First-principles data

At the DFT (PBEsol) level, wurtzite Al0.75Sc0.25N with Hf on 8.33% of the cation sites and C on 8.33% of the anion sites (stress-free, one quasi-random Al32Sc12Hf4C4N44 cell, uniform polarization reversal through the layered hexagonal structure) (remark: the same calculation in r2SCAN+rVV10 missed its lab check; real films switch at far lower fields) shows an intrinsic coercive field from the path's steepest slope (forward) of 10.1 MV/cm and an intrinsic coercive field from the path's steepest slope (backward) of 7.9 MV/cm.

According to r2SCAN+rVV10, tin-doped Hf0.5Zr0.5O2 in the polar Pca2_1 phase, Sn on 18.8% of cation sites (fully relaxed at zero stress, one Hf13Zr13Sn6O64 special quasirandom structure, uniform switching path that exchanges the polar and spacer layers) (remark: this method missed its lab check; real films switch at far lower fields) has an intrinsic coercive field from the path's steepest slope (forward) of 6.7 MV/cm and an intrinsic coercive field from the path's steepest slope (backward) of 7.8 MV/cm.

According to DFT (PBEsol), ZrO2:La (Pca2₁, La on 6.25% of cation sites, 1.56% of O sites vacant for charge balance), dopants filling adjacent (010) cation planes in turn (Pbcm-mediated uniform switching, O displaced through the metal planes, Zr30La2O63 supercell, no external stress) (remark: the same calculation in r2SCAN+rVV10 missed its lab check; real films switch at far lower fields) has an intrinsic coercive field from the path's steepest slope (forward) of 15.7 MV/cm and an intrinsic coercive field from the path's steepest slope (backward) of 15.7 MV/cm.

According to DFT (r2SCAN), Mg and Nb co-doped wurtzite GaN (4.17% and 2.08% of cation sites, respectively) (fully relaxed, one Ga45Mg2NbN48 SQS, uniform switching through the layered hexagonal (P6_3/mmc) structure) (remark: the same calculation in r2SCAN+rVV10 missed its lab check; real films switch at far lower fields) has an intrinsic coercive field from the path's steepest slope (forward) of 36.0 MV/cm and an intrinsic coercive field from the path's steepest slope (backward) of 36.1 MV/cm.

According to DFT (r2SCAN), cerium-doped ZrO2 in the polar Pca2_1 phase, Ce on 6.25% of cation sites (Zr30Ce2O64 SQS (one configuration), (001) film strained biaxially by -1%, collective polarization reversal, o-t-o path) (remark: the same calculation in r2SCAN+rVV10 missed its lab check; real films switch at far lower fields) has an intrinsic coercive field from the path's steepest slope (forward) of 8.8 MV/cm and an intrinsic coercive field from the path's steepest slope (backward) of 8.4 MV/cm.

According to DFT (PBEsol), polar orthorhombic Hf0.5Zr0.5O2 (space group Pca2_1) with 6.25% of the cations replaced by Ca and 6.25% by W (zero pressure, single Hf14Zr14Ca2W2O64 SQS realization, uniform (no nucleation or domain walls) switching through the tetragonal phase) (remark: the same calculation in r2SCAN+rVV10 missed its lab check; real films switch at far lower fields) has an intrinsic coercive field from the path's steepest slope (forward) of 9.5 MV/cm and an intrinsic coercive field from the path's steepest slope (backward) of 9.5 MV/cm.

At the DFT (r2SCAN) level, Pca2₁ Hf0.5Zr0.5O2 with 6.25% Y on cation sites, compensated by vacancies on 1.56% of O sites (Hf15Zr15Y2O63 SQS (one configuration), (111) film strained biaxially by -2%, collective polarization reversal, o-t-o path) (remark: the same calculation in r2SCAN+rVV10 missed its lab check; real films switch at far lower fields) shows an intrinsic coercive field from the path's steepest slope (forward) of 8.1 MV/cm and an intrinsic coercive field from the path's steepest slope (backward) of 7.0 MV/cm.

At the r2SCAN+rVV10 level, Li and V co-doped wurtzite AlN (4.17% and 4.17% of cation sites, respectively) (fully relaxed, one Al44Li2V2N48 SQS, uniform switching through the layered hexagonal (P6_3/mmc) structure) (remark: this method missed its lab check; real films switch at far lower fields) shows an intrinsic coercive field from the path's steepest slope (forward) of 24.7 MV/cm and an intrinsic coercive field from the path's steepest slope (backward) of 23.0 MV/cm.

According to DFT (r2SCAN), Pca2₁ ZrO2 with 6.25% Ni on cation sites, compensated by vacancies on 3.12% of O sites (fully relaxed, one Zr30Ni2O62 SQS, uniform shift-across (SA) switching path through Pbcm, O passing through the cation planes) (remark: the same calculation in r2SCAN+rVV10 missed its lab check; real films switch at far lower fields) has an intrinsic coercive field from the path's steepest slope (forward) of 25.1 MV/cm and an intrinsic coercive field from the path's steepest slope (backward) of 11.1 MV/cm.

At the DFT (r2SCAN) level, Pca2₁ HfO2 with 6.25% Al on cation sites, compensated by vacancies on 1.56% of O sites (Hf30Al2O63 SQS (one configuration), (001) film strained biaxially by -1%, collective polarization reversal, o-t-o path) (remark: the same calculation in r2SCAN+rVV10 missed its lab check; the tetragonal structure is distorted; real films switch at far lower fields) shows an intrinsic coercive field from the path's steepest slope (forward) of 19.0 MV/cm and an intrinsic coercive field from the path's steepest slope (backward) of 8.8 MV/cm.

At the DFT (PBEsol) level, Pca2₁ Hf0.5Zr0.5O2 with 6.25% Gd on cation sites, compensated by vacancies on 1.56% of O sites (Hf15Zr15Gd2O63 SQS (one configuration), (001) film strained biaxially by +1%, collective polarization reversal, o-t-o path) (remark: the same calculation in r2SCAN+rVV10 missed its lab check; the tetragonal structure is no minimum here, so the path may pass by others; real films switch at far lower fields) shows an intrinsic coercive field from the path's steepest slope (forward) of 10.0 MV/cm and an intrinsic coercive field from the path's steepest slope (backward) of 8.2 MV/cm.

According to DFT (r2SCAN), wurtzite ZnO with Be on 25% of the cation sites (stress-free, one quasi-random Zn36Be12O48 cell, uniform polarization reversal through the layered hexagonal structure) (remark: the same calculation in r2SCAN+rVV10 missed its lab check; real films switch at far lower fields) has an intrinsic coercive field from the path's steepest slope (forward) of 23.3 MV/cm and an intrinsic coercive field from the path's steepest slope (backward) of 24.7 MV/cm.

According to DFT (r2SCAN), wurtzite AlN alloyed with Sc at 8.33% of the cation sites (fully relaxed, one Al44Sc4N48 SQS, uniform switching through the layered hexagonal (P6_3/mmc) structure) (remark: the same calculation in r2SCAN+rVV10 missed its lab check; real films switch at far lower fields) has an intrinsic coercive field from the path's steepest slope (forward) of 26.7 MV/cm and an intrinsic coercive field from the path's steepest slope (backward) of 26.8 MV/cm.

At the r2SCAN+rVV10 level, polar orthorhombic (Pca21) HfO2 with Ce on 6.25% of the cation sites ((001) film at 0% biaxial strain, one quasi-random Hf30Ce2O64 cell, uniform polarization reversal with oxygen crossing the cation planes, through Pbcm) (remark: this method missed its lab check; real films switch at far lower fields) shows an intrinsic coercive field from the path's steepest slope (forward) of 17.3 MV/cm and an intrinsic coercive field from the path's steepest slope (backward) of 17.3 MV/cm.

At the DFT (r2SCAN) level, polar orthorhombic (Pca21) Hf0.5Zr0.5O2 with Y on 6.25% of the cation sites, Ti on 3.12% of the cation sites and compensating vacancies on 1.56% of the O sites (stress-free, one quasi-random Zr15Hf14Y2TiO63 cell, uniform polarization reversal with oxygen crossing the cation planes, through Pbcm) (remark: the same calculation in r2SCAN+rVV10 missed its lab check; real films switch at far lower fields) shows an intrinsic coercive field from the path's steepest slope (forward) of 16.0 MV/cm and an intrinsic coercive field from the path's steepest slope (backward) of 18.0 MV/cm.

According to DFT (LDA), polar orthorhombic (Pca21) ZrO2 with Ni on 3.12% of the cation sites and compensating vacancies on 1.56% of the O sites (stress-free, one quasi-random Zr31NiO63 cell, uniform polarization reversal with the polar and spacer layers swapping roles) (remark: the same calculation in r2SCAN+rVV10 missed its lab check; real films switch at far lower fields) has an intrinsic coercive field from the path's steepest slope (forward) of 9.5 MV/cm and an intrinsic coercive field from the path's steepest slope (backward) of 6.9 MV/cm.

At the r2SCAN+rVV10 level, wurtzite-structure AlN alloyed with Sc at 25% cation-site occupancy, Sc atoms filling entire columns along c (stress-free conditions, Al36Sc12N48 computational cell, concerted polarization reversal of the whole cell via the layered hexagonal geometry) (remark: this method missed its lab check; real films switch at far lower fields) shows an intrinsic coercive field from the path's steepest slope (forward) of 20.1 MV/cm and an intrinsic coercive field from the path's steepest slope (backward) of 20.1 MV/cm.

According to DFT (r2SCAN), Pca2₁ Hf0.5Zr0.5O2 with 6.25% Cr on cation sites, compensated by vacancies on 1.56% of O sites (fully relaxed at zero stress, one Hf15Zr15Cr2O63 special quasirandom structure, uniform switching path that exchanges the polar and spacer layers) (remark: the same calculation in r2SCAN+rVV10 missed its lab check; another path to the same state is lower; real films switch at far lower fields) has an intrinsic coercive field from the path's steepest slope (forward) of 12.1 MV/cm and an intrinsic coercive field from the path's steepest slope (backward) of 8.7 MV/cm.

According to r2SCAN+rVV10, titanium-doped Hf0.5Zr0.5O2 in the polar Pca2_1 phase, Ti on 6.25% of cation sites (Hf15Zr15Ti2O64 SQS (one configuration), (001) film strained biaxially by -3%, collective polarization reversal, o-t-o path) (remark: this method missed its lab check; real films switch at far lower fields) has an intrinsic coercive field from the path's steepest slope (forward) of 17.0 MV/cm and an intrinsic coercive field from the path's steepest slope (backward) of 17.0 MV/cm.

According to DFT (LDA), polar orthorhombic HfO2 (space group Pca2_1) with 12.5% of the cations replaced by Ga and 12.5% by Nb (fully relaxed at zero stress, one Hf24Ga4Nb4O64 special quasirandom structure, uniform switching path that exchanges the polar and spacer layers) (remark: the same calculation in r2SCAN+rVV10 missed its lab check; real films switch at far lower fields) has an intrinsic coercive field from the path's steepest slope (forward) of 11.7 MV/cm and an intrinsic coercive field from the path's steepest slope (backward) of 9.9 MV/cm.

At the DFT (LDA) level, Pca2₁ Hf0.5Zr0.5O2 with 6.25% Dy on cation sites, compensated by vacancies on 1.56% of O sites (fully relaxed, one Hf15Zr15Dy2O63 SQS, uniform shift-across (SA) switching path through Pbcm, O passing through the cation planes) (remark: the same calculation in r2SCAN+rVV10 missed its lab check; real films switch at far lower fields) shows an intrinsic coercive field from the path's steepest slope (forward) of 18.0 MV/cm and an intrinsic coercive field from the path's steepest slope (backward) of 16.7 MV/cm.

At the DFT (r2SCAN) level, wurtzite GaN alloyed with B at 4.17% of the cation sites (ε = -2% (biaxial), (0001) film, Ga46B2N48 SQS supercell, collective wurtzite-to-wurtzite inversion via the layered-hexagonal geometry) (remark: the same calculation in r2SCAN+rVV10 missed its lab check; real films switch at far lower fields) shows an intrinsic coercive field from the path's steepest slope (forward) of 51.4 MV/cm and an intrinsic coercive field from the path's steepest slope (backward) of 51.4 MV/cm.

At the r2SCAN+rVV10 level, titanium-doped Hf0.5Zr0.5O2 in the polar Pca2_1 phase, Ti on 6.25% of cation sites (zero pressure, single Hf15Zr15Ti2O64 SQS realization, uniform (no nucleation or domain walls) switching through the tetragonal phase) (remark: this method missed its lab check; real films switch at far lower fields) shows an intrinsic coercive field from the path's steepest slope (forward) of 11.5 MV/cm and an intrinsic coercive field from the path's steepest slope (backward) of 14.1 MV/cm.

At the DFT (LDA) level, polar orthorhombic ZrO2 containing Ge on 12.5% of the cation sites in a planar arrangement, adjacent cation planes normal to the a axis being filled in turn (Pbcm-mediated uniform switching, O displaced through the metal planes, Zr28Ge4O64 supercell, no external stress) (remark: the same calculation in r2SCAN+rVV10 missed its lab check; real films switch at far lower fields) shows an intrinsic coercive field from the path's steepest slope (forward) of 14.3 MV/cm and an intrinsic coercive field from the path's steepest slope (backward) of 14.0 MV/cm.

At the DFT (PBEsol) level, ZrO2 (polar orthorhombic, Pca2_1) co-doped with La on 3.12% and Al on 3.12% of cation sites, with charge-compensating vacancies on 1.56% of the O sublattice (zero pressure, single Zr30LaAlO63 SQS realization, uniform (no nucleation or domain walls) switching through the tetragonal phase) (remark: the same calculation in r2SCAN+rVV10 missed its lab check; real films switch at far lower fields) shows an intrinsic coercive field from the path's steepest slope (forward) of 8.1 MV/cm and an intrinsic coercive field from the path's steepest slope (backward) of 5.7 MV/cm.

At the r2SCAN+rVV10 level, polar orthorhombic (Pca21) Hf0.5Zr0.5O2 ((001) film at 0% biaxial strain, one quasi-random Hf16Zr16O64 cell, uniform polarization reversal with oxygen crossing the cation planes, through Pbcm) (remark: this method missed its lab check; real films switch at far lower fields) shows an intrinsic coercive field from the path's steepest slope (forward) of 15.8 MV/cm and an intrinsic coercive field from the path's steepest slope (backward) of 15.8 MV/cm.

At the DFT (PBEsol) level, polar orthorhombic (Pca21) ZrO2 with Al on 6.25% of the cation sites, Ce on 3.12% of the cation sites and compensating vacancies on 1.56% of the O sites (stress-free, one quasi-random Zr29Al2CeO63 cell, uniform polarization reversal through the tetragonal structure) (remark: the same calculation in r2SCAN+rVV10 missed its lab check; real films switch at far lower fields) shows an intrinsic coercive field from the path's steepest slope (forward) of 7.2 MV/cm and an intrinsic coercive field from the path's steepest slope (backward) of 7.0 MV/cm.

According to DFT (r2SCAN), polar orthorhombic (Pca21) HfO2 with Ti on 6.25% of the cation sites ((111) film at +1% biaxial strain, one quasi-random Hf30Ti2O64 cell, uniform polarization reversal through the tetragonal structure) (remark: the same calculation in r2SCAN+rVV10 missed its lab check; the tetragonal structure is distorted; real films switch at far lower fields) has an intrinsic coercive field from the path's steepest slope (forward) of 12.8 MV/cm and an intrinsic coercive field from the path's steepest slope (backward) of 20.3 MV/cm.

According to DFT (LDA), Zn/O co-substituted wurtzite GaN (8.33% of cation sites Zn, 8.33% of anion sites O) (fully relaxed, one Ga44Zn4N44O4 SQS, uniform switching through the layered hexagonal (P6_3/mmc) structure) (remark: the same calculation in r2SCAN+rVV10 missed its lab check; real films switch at far lower fields) has an intrinsic coercive field from the path's steepest slope (forward) of 39.2 MV/cm and an intrinsic coercive field from the path's steepest slope (backward) of 39.3 MV/cm.

According to DFT (PBEsol), Pca2₁ HfO2 with 3.12% Ba on cation sites, compensated by vacancies on 1.56% of O sites (Hf31BaO63 SQS (one configuration), (001) film strained biaxially by -3%, collective polarization reversal with role reversal of polar and spacer layers) (remark: the same calculation in r2SCAN+rVV10 missed its lab check; real films switch at far lower fields) has an intrinsic coercive field from the path's steepest slope (forward) of 17.3 MV/cm and an intrinsic coercive field from the path's steepest slope (backward) of 14.6 MV/cm.

At the DFT (PBEsol) level, Pca2₁ HfO2 with 9.38% Ni on cation sites, compensated by vacancies on 4.69% of O sites (fully relaxed, one Hf29Ni3O61 SQS, uniform shift-across (SA) switching path through Pbcm, O passing through the cation planes) (remark: the same calculation in r2SCAN+rVV10 missed its lab check; real films switch at far lower fields) shows an intrinsic coercive field from the path's steepest slope (forward) of 23.4 MV/cm and an intrinsic coercive field from the path's steepest slope (backward) of 9.6 MV/cm.

At the DFT (r2SCAN) level, Hf0.5Zr0.5O2 (polar orthorhombic, Pca2_1) co-doped with Al on 6.25% and Ce on 3.12% of cation sites, with charge-compensating vacancies on 1.56% of the O sublattice (fully relaxed, one Zr15Hf14Al2CeO63 SQS, uniform shift-across (SA) switching path through Pbcm, O passing through the cation planes) (remark: the same calculation in r2SCAN+rVV10 missed its lab check; real films switch at far lower fields) shows an intrinsic coercive field from the path's steepest slope (forward) of 15.7 MV/cm and an intrinsic coercive field from the path's steepest slope (backward) of 16.4 MV/cm.